Calculated properties

Q: What does r²SCAN give for NpB2C (R-3m) (remark: doubtful: it includes the strain energy of another functional's geometry)?
A: The formation energy from the elements is -0.5 eV per atom.

Q: What does r²SCAN+rVV10 give for PoSe2 (C2/m)?
A: The formation energy from the elements is -0.1 eV per atom.